Simulation summary

Task: estimate the r2SCAN+rVV10 result for TaGaPtTe5 [C2/m, monoclinic].
Answer: volume 28 Å3/atom

Task: estimate the r²SCAN result for Hf2CdO5 [Cc, monoclinic].
Answer: rigidity modulus 57 GPa and Young's modulus E 155 GPa